When Rb4SnO4 (P-1, No. 2) (uniaxially strained by +2% along [100]) is calculated with WC, the energy relative to the unstrained cell is 1.054 meV/atom and the uniaxial stress, positive in tension is 0.754 GPa.
We ran DFT-HSE06 on AlInO3 (P63/mmc, No. 194) and found that its calculated smallest direct gap is 4.339 eV.
When InSbPAs (Pmm2, No. 25) is calculated with DFT-PBEsol, the density of states within about 0.2 eV of the Fermi level is 0.293 states/eV per atom and the mean Fermi velocity is 7.346 10⁵ m/s.
When Hf2SnO6 (Immm, No. 71) is calculated with DFT-PBEsol (remark: doubtful), the mean electron mass is 0.66 m_e.
When Sn3Ge7C2 (Cm, No. 8) is calculated with rSCAN (remark: doubtful: it includes the strain energy of another functional's geometry), the energy of formation is 0.5 eV/atom.
We ran PET-OMat-S (machine-learned potential) on HfTiB2 (P21/m) (-1% biaxial strain in the (001) plane) and found that its energy relative to the unstrained cell is 3.250 meV/atom and its mean in-plane stress, positive in tension is -4.486 GPa.
We ran DFT-PBE on Cd2AsCl (R3m, No. 160) and found that its volume is 31 Å³/atom.
We ran GFN1-xTB (tight binding) on NbSi5C3Ge3 (P3m1, No. 156) (ε_biax = +2.4% in the (0001) plane) and found that its volume is 17 Å³/atom.
We ran DFT-PBE on GaAl2Sb2As (P3m1, No. 156) (remark: without LO-TO splitting) and found that its top optical phonon is 338 cm-1.
When InGaP2 (P-4m2, No. 115) is calculated with DFT-r2SCAN, the volume is 23 Å³/atom.
We ran LDA (VWN) on VN (P4/nmm, No. 129) (under an applied pressure of 4 GPa) and found that its density of states at the Fermi level is 0.771 states/eV per atom and its mean Fermi velocity is 4.538 10⁵ m/s.
We ran DFT-PBEsol on VSn3S7Se (P3m1) and found that its net moment is 0.1 μB/atom.
When PbGe (F-43m, No. 216) (constrained to the SnGe lattice) is calculated with PET-OMAD-S (machine-learned potential), the shear modulus (Hill average) is 8.79 GPa, the Young's modulus (Hill average) is 25.25 GPa, the elastic constant C11 is 72.53 GPa, the elastic constant C12 is 63.03 GPa and the elastic constant C44 is 13.26 GPa.
When α-CaGe2 is calculated with PBE+D3 (remark: doubtful: it includes the strain energy of another functional's geometry), the energy relative to the R-3m structure is 1.03 meV/atom.
Experiment gives CdSe (P63mc) an electron mass of 0.13 m_e (mean value). We ran LDA (VWN) on hexagonal CdSe (remark: doubtful: the gap is so narrow that the bands may be inverted) and found that its mean electron mass is 0.03 m_e.
We ran DFT-PBE on an ultrathin sheet of In2ClBr (ε_biax = +2% in plane) and found that its mean electron mass is 0.34 m_e.